Task: estimate the DFT-r2SCAN result for Ga2Zn4Y3 (C2/m, #12).
Answer: 4p orbital population per Ga atom (occupied states) 3.0 and occupied Ga 4p band centre relative to EF -2.17 eV